At the r2SCAN+rVV10 level, the reaction Hf(MeCp)2Me(OMe) → C14H19HfO* + H* (by C-H scission; Hf(MeCp)2Me(OMe) = methoxo(methyl)bis(methylcyclopentadienyl)hafnium) at a full inhibitor layer of butanethiol (bound by BuSH → C4H9S* + ½ H2; 5.7 per nm²), less one molecule per cell, on clean (0001) facet of Ru (1.57 nm² cell) (remark: an unconfirmed saddle) shows a Bader charge of the reacting Ru atom at the transition state of 0.07 e, a Bader charge of the reacting C atom at the transition state of -0.13 e and a Bader charge of the reacting H atom at the transition state of -0.04 e.